Computed values

Within binary-encounter-Bethe (BEB) theory on G0W0 levels//ωB97X-D3(BJ), gaseous MoClBr3 (name: tribromochloromolybdenum) (remark: not checked against measurements) is found to have a Maxwellian-averaged ionization rate coefficient at an electron temperature of 2 eV of 6.5e-16 m³/s, a Maxwellian-averaged ionization rate coefficient at an electron temperature of 3 eV of 5.4e-15 m³/s, a Maxwellian-averaged ionization rate coefficient at an electron temperature of 5 eV of 3.4e-14 m³/s and a Maxwellian-averaged ionization rate coefficient at an electron temperature of 10 eV of 1.7e-13 m³/s.